First-principles data

RhNiP (F-43m) was studied in r2SCAN, where its stiffness matrix element C44 equals 63.48 GPa, its ν<sub>VRH</sub> equals 0.362, its speed of sound (longitudinal, polycrystalline) equals 6.125 km s⁻¹, its aggregate shear-wave velocity V<sub>S</sub> equals 2.846 km s⁻¹ and its Debye temperature Θ<sub>D</sub> from the average sound velocity equals 407.0 K.